Simulation summary

Ag4MgPd4 in I4/mmm, tetragonal, -1.5% biaxial strain parallel to (110) by MACE-MPA-0 (machine-learned potential) -> cell volume per atom 16.4 Å3/atom
Y2CS in R-3m by r2SCAN -> cell volume per atom 19.0 Å3/atom
Ge2Mn2Tm in I4/mmm, tetragonal, +3% (110) biaxial strain, out-of-plane dimension fixed by HSE06 -> total magnetic moment per atom 1.94 Bohr magnetons per atom
Ti in Im-3m, cubic by PBEsol (remark: doubtful: the cell is unstable against strain in DFT) -> C11 100.8 GPa, C12 119.5 GPa, C44 39.19 GPa
Hf3V2C3N2 in I4/mmm by MACE-MPA-0 (machine-learned potential) -> formation energy from the elements -1.06 eV per atom
NiSn2U2Zn in P-6m2, hexagonal, +2% biaxial strain parallel to (0001) by WC -> total magnetic moment per atom 0.88 Bohr magnetons per atom
Bi-IV in Cmce, orthorhombic, -0.75% biaxial strain parallel to (010) by HSEsol+SOC -> calculated bandgap energy 0.00 eV [observed: Bi (phase not stated): band gap 0.8 eV (monolayer, planar honeycomb bonded to SiC(0001), topologically nontrivial gap)]
Cu11Ir in C2/m, monoclinic by r2SCAN -> D(E) averaged from about 0.4 eV below to about 0.4 eV above E_F 0.369 states/eV per atom, G_Hill 58.10 GPa, Young's modulus (Voigt–Reuss–Hill average) 157.1 GPa, ν_H 0.352, isotropic aggregate V_P 4.916 km/s, polycrystalline transverse sound velocity 2.352 km/s
Hg2P4Sr3 in C2/m, monoclinic by PET-OMat-S (machine-learned potential) -> cell volume per atom 25.2 Å3/atom
As3HfLaSn in P2_1/m, monoclinic by r2SCAN (remark: doubtful: this method may have relaxed the cell to another structure than the given one) -> cell volume per atom 24.8 Å3/atom
C4VWZr2 in R-3m, rhombohedral by PET-MAD-S 1.6 (machine-learned potential) -> formation energy from the elements -0.63 eV per atom
Mo2Ni in I4/mcm, tetragonal by r2SCAN -> D(E) averaged from about 0.2 eV below to about 0.2 eV above E_F 0.992 states/eV per atom
Ga2As2Se3Te3 in P2/m, -0.5% uniaxial strain along [010] by PBEsol -> D(E) averaged from about 0.2 eV below to about 0.2 eV above E_F 0.323 states/eV per atom
AgBr4 in C2/m, monoclinic by r²SCAN+D3(BJ) -> formation energy from the elements -0.33 eV per atom
At2ClY in R3m, rhombohedral, constrained to the LaClAt2 lattice by rev-vdW-DF2 (remark: doubtful) -> electron band mass 0.75 m₀
Na2ZnSiTe4 in I-4 by TASK -> hole effective mass (harmonic mean over directions) 0.552 m₀
Fe5MnNi2 in I4/mmm, tetragonal by r2SCAN -> total magnetic moment per atom 2.38 Bohr magnetons per atom
AlPSe in P2_1/m, monoclinic by r²SCAN+D3(BJ) -> ⟨d⟩ from the P site to its 3 NNs 2.325 Å
CuGe2Rb in P4_2/mmc, tetragonal by MACE-MPA-0 (machine-learned potential) (remark: without LO-TO splitting) -> highest Γ-point phonon frequency 358 cm^-1
C8O4Te2 in Pnnm, orthorhombic, +3% (001) biaxial strain, out-of-plane dimension fixed by r²SCAN+D3(BJ) -> lowest zone-center optical phonon frequency (negative if imaginary) 21.32 cm^-1
Cs2PdZnBr6 in I4/mmm by HSE06 -> calculated bandgap energy 2.54 eV
Ag in Fm-3m, cubic, -1.5% biaxial strain parallel to (110) by r2SCAN (remark: doubtful) -> strain-induced change in total energy 3.854 meV/atom
BeHg3Te3S in R3m by TPSS -> hole effective mass (harmonic mean over directions) 0.142 m₀
Ba2O6TaY in P4/mmm, tetragonal by TPSS (remark: doubtful: it includes the strain energy of another functional's geometry) -> formation energy from the elements -3.11 eV per atom